Computed values

With WC, we obtain for the nickel palladium silicide Ni₂Pd₂Si (space group Cmm2) (superlattice period 2 + 2) a density of states N(E) averaged over approximately EF ± 0.4 eV of 0.825 states/eV per atom.